Computed values

| formula | space group | case | theory | result |
|---|---|---|---|---|
| orthorhombic lutetium tantalate | Pnna | - | the Bethe-Salpeter equation (on r2SCAN's bands) | BSE binding energy of the lowest singlet exciton 1.087 eV; E(first bright exciton) − E(S1) 518 meV; energy difference ΔE between the first non-dark singlet state and the lowest singlet state 0.000 meV; first bright exciton's total oscillator strength 0.40 per nm³; polarization-maximized oscillator strength of the lowest bright excitonic transition 1.2 per nm³; singlet–triplet energy gap ΔEST 82.3 meV |
| ThGe2O6 | P-31m | gap: HSE06 | the Bethe-Salpeter equation (on r2SCAN's bands) | BSE binding energy of the lowest singlet exciton 0.956 eV; E(first bright exciton) − E(S1) 294 meV; first bright exciton's total oscillator strength 0.17 per nm³; polarization-maximized oscillator strength of the lowest bright excitonic transition 0.3 per nm³; singlet–triplet energy gap ΔEST 18.4 meV |
| tetragonal tungsten oxytrichloride | P4̄2₁m | gap: HSE06 | the Bethe-Salpeter equation (on r2SCAN's bands) | BSE binding energy of the lowest singlet exciton 0.755 eV; singlet–triplet energy gap ΔEST 200.8 meV |
| orthorhombic lithium carbonate | Cmc2₁ | - | the Bethe-Salpeter equation (on r2SCAN's bands) | BSE binding energy of the lowest singlet exciton 3.542 eV; E(first bright exciton) − E(S1) 2111 meV; first bright exciton's total oscillator strength 0.87 per nm³; polarization-maximized oscillator strength of the lowest bright excitonic transition 2.6 per nm³; singlet–triplet energy gap ΔEST 276.8 meV |
| BaClF | Pnma | - | the Bethe-Salpeter equation (on r2SCAN's bands) | BSE binding energy of the lowest singlet exciton 0.801 eV; E(first bright exciton) − E(S1) 340 meV; energy difference ΔE between the first non-dark singlet state and the lowest singlet state 340 meV; singlet–triplet energy gap ΔEST 60.0 meV |
| Cs3TaS4 | Pnma | - | the Bethe-Salpeter equation (on r2SCAN's bands) | BSE binding energy of the lowest singlet exciton 1.546 eV; E(first bright exciton) − E(S1) 247 meV; energy difference ΔE between the first non-dark singlet state and the lowest singlet state 247 meV; first bright exciton's total oscillator strength 0.27 per nm³; polarization-maximized oscillator strength of the lowest bright excitonic transition 0.8 per nm³; singlet–triplet energy gap ΔEST 280.4 meV |
| triclinic AgKC₂O₅ | P1 | - | the Bethe-Salpeter equation (on r2SCAN's bands) | BSE binding energy of the lowest singlet exciton 1.603 eV; energy difference ΔE between the first non-dark singlet state and the lowest singlet state 0.000 meV; singlet–triplet energy gap ΔEST 352.9 meV |
| RbBeSbF6 | P21 | gap: HSE06 | the Bethe-Salpeter equation (on r2SCAN's bands) | BSE binding energy of the lowest singlet exciton 2.252 eV; E(first bright exciton) − E(S1) 0.000 meV; first bright exciton's total oscillator strength 2.51 per nm³; polarization-maximized oscillator strength of the lowest bright excitonic transition 7.5 per nm³; singlet–triplet energy gap ΔEST 1475.3 meV |
| monoclinic Sn₂AcBr₇ | P2₁ | gap: HSE06 | the Bethe-Salpeter equation (on r2SCAN's bands) | BSE binding energy of the lowest singlet exciton 0.508 eV; E(first bright exciton) − E(S1) 0.000 meV; energy difference ΔE between the first non-dark singlet state and the lowest singlet state 0.000 meV; first bright exciton's total oscillator strength 0.35 per nm³; polarization-maximized oscillator strength of the lowest bright excitonic transition 1.0 per nm³; singlet–triplet energy gap ΔEST 378.4 meV |
| Cs2HgOBr2 | C2/m | gap: HSE06 | the Bethe-Salpeter equation (on r2SCAN's bands) | BSE binding energy of the lowest singlet exciton 1.245 eV; E(first bright exciton) − E(S1) 808 meV; first bright exciton's total oscillator strength 0.65 per nm³; polarization-maximized oscillator strength of the lowest bright excitonic transition 1.9 per nm³; singlet–triplet energy gap ΔEST 435.7 meV |